Calculated properties

Compound; Symmetry; System; Theory; Remark; Result
AlN; -; vacancy–vacancy defect pair (V_N–V_Al), net spin 0 μB at charge 0 and 1 μB at charge -1; r2SCAN; this method missed its lab check; "E(-/0) - E_VBM 1.72 eV; E_CBM - E(-/0) 3.19 eV"
beta-Si3N4; P63/m, #176; magnesium–aluminum defect pair (Mg_Si–Al_Si), charge 0, spin 1/2, about C1 symmetry, nucleus: Al with 4 N at 1.79 to 1.96 Å, part of the defect, 4.65 Å from the atom with the most spin; PBEsol on HSE06 geometries; -; "²⁷Al CQ 9.80 MHz; atomic spin population (Voronoi partitioning) 0.000 electrons"
Cl on O's site in amorphous In-Ga oxide (In:Ga = 1:5); -; at an O site originally bonded to Ga at 1.84 Å, Ga at 1.84 Å, Ga at 1.92 Å; DD-PBE0; "a learned potential made the glass; not checked against measurements; one site in one model; includes a lasting rearrangement of the glass"; Fermi level, counted upwards from the conduction band minimum, at which the ion takes two electrons and parts into a neutral O vacancy and a distant ion (charge +1) -0.14 eV
α-cristobalite SiO2(101) at 4.9 NH2/nm²; -; "etch step (*O)SiF3 + HF(g) + H2O(g) → *OH + H2O(g) + SiF4(g) (HF breaking the last Si-O back bond, with H2O as the proton's relay; once the site has reacted with 2 HF), 1.63 nm² cell"; RPBE//r2SCAN+rVV10; "r2SCAN+rVV10 missed its lab check on barriers; a higher saddle may lie on the way; a lower path may exist; a proton is already shared or passed in the adsorbed state; the saddle covers only a later part of the step; the surface is metastable, as it has a lower form"; activation energy from the adsorbed state 1.41 eV
SiH2Br2 adsorbed on Si-terminated ZrSi2(021) (axes c < a < b); -; -; optB88-vdW//rev-vdW-DF2; the same calculation in rev-vdW-DF2 missed its lab check; "adsorption energy (negative values indicate binding) -0.58 eV; formation energy referenced to gas-phase HBr, SiH4 and H2 -2.15 eV"
Te-doped AlSb (F-43m, 2.7×10²⁰ cm⁻³, 1.56% of Sb sites substituted); -; periodic array of neutral dopants, at the undoped r2SCAN+rVV10 lattice, no spin-orbit coupling; LAK on r2SCAN geometries; not checked against measurements; "doped-to-undoped band velocity ratio at the Fermi surface, corrected for supercell band folding 0.98; spectral weight of the band crossing EF after unfolding 92 %; Te-derived fraction of the band at the Fermi level EF 3.4 %; Fermi-surface band character from the original atom on the dopant site, before substitution 0.9 %"
pristine Mo(110); -; ordered monolayer of the thiol C7H8S (R-SH → RS* + ½ H2, R = benzyl); optB88-vdW on rev-vdW-DF2 geometries; this kind of calculation missed its lab check; molecular areal density of lowest energy per molecule (candidates 3.58, 4.09 and 4.77) 3.58 molecules/nm²
an α-In2Se3-type monolayer of Ga2Te3; -; in a form that is polar, but stacked as AbBaC, on its own relaxed lattice; LDA; "not checked against measurements; rough, as the gap is nearly or fully closed; the gap closes away from the polar form, so it's sensitive to the k-mesh; the polar form is unstable"; relative energy with respect to the polar structure 20.05 meV per 5-atom cell
GaAs; -; gold in an interstitial position (Au_i), charge +1, no free-carrier scattering; PBEsol (partly with r2SCAN force constants) + T-matrix and Boltzmann transport; "the same calculation in r2SCAN missed its lab check on dopants that give free carriers; the defect's scattering is probably a little low; rough, as an atom is too loosely held to be harmonic"; "κph (T = 300 K, n_def = 1 × 10¹⁷ cm⁻³) 35.8 W/(m·K); phonon heat conductivity for 1 × 10¹⁸ defects per cubic centimetre at 300 K 34.3 W/(m·K); kL (300 K, defect conc. 1e19 cm⁻³) 27.5 W/(m·K); 300 K lattice thermal conductivity at a defect density of 1E20 cm-3 14.4 W/(m·K); κL at 300 K with 1 × 10²¹ defects/cm³ 5.28 W/(m·K)"
amorphous multicomponent oxide with In, Ga and Zn cations in a mole ratio of 5:1:3; -; "In atom (bonded to 6 O; 3.92 Å from the defect) at an O vacancy holding two H (charge 0; as two H on metals; the missing O was bonded to 2 In and 2 Zn; nearest metals In at 2.1 Å, Zn at 2.3 Å, In at 2.4 Å, Zn at 2.6 Å and Zn at 3.7 Å)"; LAK on r2SCAN geometries; "such values missed their lab check, which had only other elements; a learned potential made the glass"; C_Q(¹¹⁵In) 111 MHz
surface reaction MoF6* + SiI3* → MoF5* + SiFI3* on an Mo/Si-terminated (110) slab of tetragonal MoSi2; -; -; harmonic transition-state theory on RPBE//rev-vdW-DF2; "the path may rise further; only an estimate, as no saddle converged"; "log₁₀(k1/s⁻¹), forward step, per site with θ = 1 for each adsorbed reactant, T = 200 °C 4.0; log₁₀(k1/s⁻¹), forward step, per site with θ = 1 for each adsorbed reactant, T = 300 °C 5.6; log₁₀(k1/s⁻¹), forward step, per site with θ = 1 for each adsorbed reactant, T = 400 °C 6.7; log10 of the backward rate constant in site⁻¹ s⁻¹ at 300 °C and unit coverages -5.6"
F at the Σ13 (510)[001] symmetric tilt grain boundary in bcc W; -; most stable site, one solute atom per 0.77 nm²; r2SCAN; -; "shortest F–W interatomic distance involving the solute 2.11 angstrom; Bader charge of the fluorine solute -0.83 e; site volume of the F solute from Voronoi tessellation 14.9 Å3"
InGaZnO4; P2/m, #10; lithium–lithium defect pair (Li_Zn–Li_Zn), Ga and Zn ordered in rows, charge -1, spin 1/2, about Cs symmetry, nucleus: O with 1 Ga at 1.89 Å and 2 Li at 2.01 Å, with the most spin; r2SCAN on HSE06 geometries; in a test radical the isotropic part was over 25% off the all-electron value; "Fermi contact hyperfine coupling a_iso of ¹⁷O -95.5 MHz; anisotropic part b of the ¹⁷O hyperfine interaction (A∥ = a_iso + 2b) -122 MHz"
reaction H2O* → OH* + H* on Si-terminated IrSi(011) (axes b < a < c) precovered with 5.1 OH per nm²; -; 1.57 nm² cell; harmonic transition-state theory on optB88-vdW//rev-vdW-DF2; "the same calculation in rev-vdW-DF2 missed its lab check on clean surfaces' barriers; the layer rearranges into a higher form than its reference, and a lower one may exist"; log10 of the backward rate constant in site⁻¹ s⁻¹ at 300 °C and unit coverages 4.9
wurtzite ZnO; P63mc; P on O's site, net spin 0 μB at charge +1 and 1 μB at charge 0; DD-r2SCAN + one-dimensional multiphonon theory with HSE06 coupling; "one charge is never the lowest (negative U); a lower electronic state was found; one vibration describes it poorly; from an extrapolated curve; other routes probably dominate; such values missed their lab check badly, and real capture can be far faster"; direct multiphonon electron capture cross-section at 300 K, charge state +1 1.6e-20 cm²
gaseous Cr(CO)5(N2); -; name: pentacarbonyl(dinitrogen)chromium; ωB97M-V//ωB97X-D3(BJ); -; "C-centred 2p character of the orbital holding the additional electron in the fragmented anion 41 %; Cr-centred 3d character of the orbital holding the additional electron in the fragmented anion 30 %; O-centred 2p character of the orbital holding the additional electron in the fragmented anion 19 %; portion of the attached electron's MO in the fragmented anion not spanned by the occupied free-atom shells 5 %; r.m.s. radius of the captured electron's orbital in the anion after dissociation 2.0 angstrom"
amorphous In-Ga-Zn oxide (In:Ga:Zn = 1:4:1); -; "O atom (neighbours Ga at 1.90 Å (which has 4 O), Ga at 1.99 Å (5 O), In at 2.14 Å (6 O), In at 2.60 Å (5 O); 2.51 Å from the defect) at an O vacancy (charge 0; the missing O was bonded to 1 In and 2 Ga; nearest metals Ga at 1.3 Å, In at 1.9 Å, Ga at 2.0 Å, Zn at 3.3 Å and Ga at 3.4 Å)"; LAK with a full core hole on r2SCAN geometries; "such values missed their lab check; a learned potential made the glass"; "O K-edge NEXAFS onset shift referenced to the same atom without the defect -0.59 eV; shift in the center of gravity of the O K-edge absorption relative to the same atom without the defect -0.11 eV"
HfZrO4; Pc, #7; yttrium–tungsten defect pair (Y_Hf–W_Hf), polar orthorhombic phase, Hf and Zr in alternate (001) planes, charge 0, spin 1/2, about C1 symmetry, nucleus: O with 1 W at 2.00 Å, 2 Zr at 2.15 to 2.27 Å and 1 Hf at 2.36 Å, 2.0 Å from the atom with the most spin; HSE06; -; "principal component of A(¹⁷O) with the smallest absolute value 4.77 MHz; principal component of A(¹⁷O) with the second-largest magnitude -6.67 MHz; oxygen-17 hyperfine interaction tensor eigenvalue farthest from zero 7.44 MHz; A_iso^core(¹⁷O) 0.78 MHz"
F/Si(100)-(2×1) with F-Si-Si-F dimers; -; etch step CF3(g) → CF3 (on the site's neighbour Si), with none of the surface's bonds parted (the first reaction of CF3• near the Si-Si back bond of (*Si)2(*SiF)SiF), 1.18 nm² cell; HSE06-D3(BJ)//r2SCAN+rVV10; not checked against measurements; "initial-state adsorption energy Ead (negative for binding) -0.17 eV; reaction energy from separated reactants to product 0.04 eV"
CdTe; -; substitutional lanthanum on the cadmium site (La_Cd), with the pure elements as reservoirs; rev-vdW-DF2 with HSE06 band edges; not checked against measurements; "ΔHf (EF = E_VBM + Eg/2) -1.55 eV; most stable charge state with the Fermi level at midgap 1 e"
beryllium- and germanium-codoped wurtzite GaN, with 8.33% and 8.33% of cation sites occupied, respectively; -; stress-free, one quasi-random Ga40Be4Ge4N48 cell, uniform polarization reversal through the layered hexagonal structure; r2SCAN; not checked against measurements; "switching barrier Eb 456.8 meV per formula unit; end-point energy difference of the switching path (final minus initial) at fixed dopant arrangement -0.8 meV per formula unit; spontaneous polarization Ps (half the switched charge along c) 136.0 μC cm⁻²"
Si0.5Ge0.5(100)-(2×1):Cl surface with one Cl bonded to each dimer atom; -; one impact of a neutral 15 eV Ar atom, incident along the normal, aimed at a point 0.1 Å from the middle of the widest gap between the top atoms, on a line that passes 1.85 Å from Ge 1.2 Å below the top and 0.23 Å from Ge 2.5 Å below the top, slab at 0 K, at the moment of the greatest force on the projectile; PBEsol on r2SCAN geometries; "not checked against measurements; one trajectory, not a mean"; potential energy V (zero for the slab at rest with the projectile far away) 10.32 eV
SiF3-SiH3 silicon model cluster with its Si-Si bond oxidized by H2O2 + F⁻ in aqueous solution; -; 3 further explicit waters, etchant at 1 mol/L, its parts already together, multistep oxidation; DLPNO-CCSD(T)/CBS//B3LYP-D4 plus ωB97M-V/SMD solvation; this method missed its lab check; "relative Gibbs energy of the pre-reactive complex (25 °C, separated reactants as zero) 28.4 kJ mol⁻¹; G(first intermediate, adduct) − G(separated reactants) at 25 °C -28.0 kJ mol⁻¹; Gibbs free energy of the second intermediate (adduct) relative to the separated reactants at 25 °C 32.0 kJ mol⁻¹; G_rel(TS3) referenced to separated reactants, Si-O bond making, Si-Si and O-O bond breaking plus H transfer, 25 °C 40.0 kJ mol⁻¹; free energy of the product complex with respect to the isolated reactants at 25 °C -580.0 kJ mol⁻¹"
step in which adsorbed MoO2Br2 and adsorbed SiCl3 react to give adsorbed MoO2Br and adsorbed SiBrCl3 on Si-terminated Mo5Si3(110); -; -; RPBE//rev-vdW-DF2; only an estimate, as no saddle converged; reaction barrier referenced to the separately adsorbed reactants 1.68 eV